Calculated properties

We ran vdW-DF2 on cubic F6 Fr2 Lu1 Rb1 in #225 (remark: doubtful) and found that its hole eff. mass (directional harmonic avg.) is 6.827 m_e.

We ran HISS on the (001) surface of LaCrS3 in Pnma (6.5 Å film) and found that its ionisation energy is 5.50 eV.